Formula  Symmetry  System  Method  Remark  Result
CuHg$_{2}$BS$_{4}$  I$\bar{4}$  Hg$_{Cu}$ defect, in the growth that favours it most  r²SCAN with HSE06 band edges  further charges may be stable  formation energy with Fermi level at valence band top (charge +1) -0.17 eV; formation energy with Fermi level at valence band top (charge 0) 1.07 eV
Na$_{14}$Mg$_{2}$Te$_{9}$  P$\bar{3}$  Pr$_{Na}$ defect, site 6g at 0.02 0.35 0.09, in the growth that favours it most  r²SCAN+rVV10 with HSE06 band edges  further charges may be stable  formation energy with Fermi level at valence band top (charge +2) -2.19 eV; formation energy with Fermi level at valence band top (charge +1) -0.10 eV; formation energy with Fermi level at valence band top (charge 0) 2.75 eV
MgGa$_{2}$Se$_{2}$S$_{2}$  R$\bar{3}$m  Zn$_{Ga}$ defect, in the growth that favours it most  r²SCAN+rVV10 with HSE06 band edges  -  formation energy with Fermi level at valence band top (charge +1) 0.34 eV; formation energy with Fermi level at valence band top (charge 0) 0.84 eV; formation energy with Fermi level at valence band top (charge -1) 1.50 eV
Cu$_{2}$ZnGeSe$_{2}$S$_{2}$  Pmn2$_{1}$  Va$_{Ge}$ defect, in the growth that favours it most  r²SCAN with HSE06 band edges  -  formation energy with Fermi level at valence band top (charge +2) 2.80 eV; formation energy with Fermi level at valence band top (charge -3) 6.30 eV; formation energy with Fermi level at valence band top (charge -4) 8.34 eV